Calculations on the first intermediate species in the mechanism by which OH⁻ splits the Si–Ge linkage of SiHF2–GeH3 (a molecular cluster model of SiGe) in water (3 further explicit waters, etchant at 1 mol/L, associative path; at this point: adduct) with B3LYP-D4/C-PCM yield a d(Si–Ge) for the bond to the leaving group of 2.403 Å, a Si–O distance to the incoming group of 1.699 Å and an angle θ between the newly formed bond and the bond to the leaving group (LG) of 119 °.
Calculations on the first transition state in the aqueous cleavage of the Si-Ge bond of SiH2(GeH3)-GeH3 (a cluster model of SiGe) by water (helped by ethylenediamine) (3 further explicit waters, etchant at 1 mol/L, associative path; at this point: Si-O forms) with B3LYP-D4/C-PCM yield a d(Si–Ge) for the bond to the leaving group of 2.385 Å, a modulus of the imaginary frequency ω_i of 116 cm⁻¹, a bond-forming Si–O distance of 2.388 Å and an angle between the incoming and leaving groups at the reaction center of 84 °.